First-principles data

formula, space group, functional, result, lab value
hexagonal AcAl3, P63/mmc, r²SCAN, density ρ 5.23 g/cc; E_hull (compound itself excluded from the hull) -16 meV/atom; cohesive energy per atom 3.98 eV/atom; DOS at the Fermi level 0.36 per eV per atom, -
cubic perovskite cesium manganese fluoride, -, r2SCAN+U, density ρ 5.00 g/cc; E_hull (compound itself excluded from the hull) -15 meV/atom, -
Rb2Pd2Hg, R-3m, r2SCAN+rVV10, density ρ 5.01 g/cc; E_hull (compound itself excluded from the hull) 9 meV/atom; cohesive energy per atom 2.40 eV/atom; DOS at the Fermi level 0.42 per eV per atom, -
CuMnO2, C2/m, r²SCAN, density ρ 5.46 g/cc; E_hull (compound itself excluded from the hull) -3 meV/atom; cohesive energy per atom 4.72 eV/atom, density 5.3 g/cm³ (crednerite)
tetragonal La2ReO5, I4/m, r2SCAN+rVV10, density ρ 7.56 g/cc; E_hull (compound itself excluded from the hull) -38 meV/atom; cohesive energy per atom 6.94 eV/atom, -
AgCl2, C2/m, r2SCAN+rVV10, density ρ 4.14 g/cc; cohesive energy per atom 2.50 eV/atom, -
orthorhombic Bi2InO5, Pnma, r²SCAN, density ρ 8.56 g/cc; E_hull (compound itself excluded from the hull) 97 meV/atom; cohesive energy per atom 3.95 eV/atom; DOS at the Fermi level 0.18 per eV per atom, -
monoclinic CaHf15Ge16, Cm, r²SCAN, density ρ 10.93 g/cc; E_hull (compound itself excluded from the hull) 35 meV/atom; cohesive energy per atom 5.65 eV/atom; DOS at the Fermi level 0.31 per eV per atom, -
Hf3Sb, I-4, r2SCAN+rVV10, density ρ 12.42 g/cc; E_hull (compound itself excluded from the hull) -47 meV/atom; cohesive energy per atom 6.17 eV/atom; DOS at the Fermi level 0.54 per eV per atom, "density 12.37 g/cm³ (Fe3P type, X-ray density, X-ray powder diffraction)"
hexagonal LuBeGe, P-6m2, r2SCAN+rVV10, density ρ 8.53 g/cc; E_hull (compound itself excluded from the hull) -76 meV/atom; cohesive energy per atom 4.89 eV/atom; DOS at the Fermi level 0.32 per eV per atom, -
trigonal K8Li8Pb7SiF48, P312, PBE0, density ρ 3.88 g/cc; E_hull (compound itself excluded from the hull) 3 meV/atom, -
tetragonal Th2Au2Sn, P4/mbm, r²SCAN, density ρ 12.69 g/cc; E_hull (compound itself excluded from the hull) 6 meV/atom; cohesive energy per atom 5.11 eV/atom; DOS at the Fermi level 0.76 per eV per atom, -
hexagonal Y27NiB53, P-6m2, r²SCAN, density ρ 5.08 g/cc; E_hull (compound itself excluded from the hull) 17 meV/atom; cohesive energy per atom 6.09 eV/atom; DOS at the Fermi level 0.31 per eV per atom, -
SrCd2As2, P-3m1, r2SCAN+rVV10, density ρ 6.04 g/cc; E_hull (compound itself excluded from the hull) -92 meV/atom; cohesive energy per atom 2.93 eV/atom, -
ScFe10Si2, C2/m, r²SCAN, density ρ 6.78 g/cc; E_hull (compound itself excluded from the hull) 33 meV/atom; cohesive energy per atom 4.80 eV/atom; DOS at the Fermi level 0.62 per eV per atom, -
trigonal MgAl2Si2, P-3m1, r²SCAN, density ρ 2.35 g/cc; E_hull (compound itself excluded from the hull) 39 meV/atom; cohesive energy per atom 3.67 eV/atom; DOS at the Fermi level 0.13 per eV per atom, -
NdSeCl, P21/c, r2SCAN+rVV10, density ρ 4.95 g/cc; E_hull (compound itself excluded from the hull) 42 meV/atom, -
monoclinic Na3GdBr6, P21/c, r2SCAN+rVV10, density ρ 4.05 g/cc; E_hull (compound itself excluded from the hull) 19 meV/atom; cohesive energy per atom 3.57 eV/atom, -
monoclinic Fe3CoIn, Cm, r²SCAN, density ρ 8.46 g/cc; E_hull (compound itself excluded from the hull) 175 meV/atom; cohesive energy per atom 4.15 eV/atom; DOS at the Fermi level 0.49 per eV per atom, -
orthorhombic MgGa2SiN4, Pmn21, optB86b-vdW, density ρ 4.61 g/cc; E_hull (compound itself excluded from the hull) 6 meV/atom, -
cubic ScRh3, Pm-3m, r²SCAN, density ρ 9.93 g/cc; E_hull (compound itself excluded from the hull) -45 meV/atom; cohesive energy per atom 5.73 eV/atom; DOS at the Fermi level 0.87 per eV per atom, -
thortveitite-type magnesium pyroarsenate, -, r2SCAN+rVV10, density ρ 4.01 g/cc; E_hull (compound itself excluded from the hull) 8 meV/atom; cohesive energy per atom 4.79 eV/atom, "density 3.982 g/cm³ (thortveitite type, directly measured density)"
tetragonal Ba15CrHf16O48, I4mm, r2SCAN0, density ρ 8.24 g/cc; E_hull (compound itself excluded from the hull) 19 meV/atom, -
tetragonal MgCdZn2Se4, I-4, r2SCAN+rVV10, density ρ 4.90 g/cc; E_hull (compound itself excluded from the hull) 15 meV/atom; cohesive energy per atom 3.11 eV/atom, -
HoTeI, Pmmn, r2SCAN+rVV10, density ρ 6.17 g/cc; E_hull (compound itself excluded from the hull) 5 meV/atom, -
Pt3Cd2, P4/m, r²SCAN, density ρ 16.17 g/cc; E_hull (compound itself excluded from the hull) 17 meV/atom; cohesive energy per atom 4.16 eV/atom; DOS at the Fermi level 0.43 per eV per atom, -
SrGaGe2, Cmcm, r²SCAN, density ρ 5.34 g/cc; E_hull (compound itself excluded from the hull) 99 meV/atom; cohesive energy per atom 3.49 eV/atom; DOS at the Fermi level 0.30 per eV per atom, -
Cu2HgSnTe3S, Cm, r2SCAN+rVV10, density ρ 6.53 g/cc; E_hull (compound itself excluded from the hull) 35 meV/atom; cohesive energy per atom 3.08 eV/atom, -
C15 CsBi2, -, r2SCAN+rVV10, density ρ 8.05 g/cc; E_hull (compound itself excluded from the hull) -42 meV/atom; cohesive energy per atom 2.36 eV/atom; DOS at the Fermi level 0.43 per eV per atom, -
cubic RuPt8Ga7Sn8, F-43m, GGA-PBEsol, density ρ 10.91 g/cc; E_hull (compound itself excluded from the hull) 83 meV/atom; DOS at the Fermi level 0.41 per eV per atom, -
orthorhombic ScCuZn, Amm2, r²SCAN, density ρ 6.19 g/cc; E_hull (compound itself excluded from the hull) 12 meV/atom; cohesive energy per atom 3.46 eV/atom; DOS at the Fermi level 0.61 per eV per atom, -
Sr(N3)2, P21/m, r2SCAN+rVV10, density ρ 2.91 g/cc; E_hull (compound itself excluded from the hull) 63 meV/atom; cohesive energy per atom 4.67 eV/atom, Sr(N3)2 (Fddd): density 2.73 g/cm³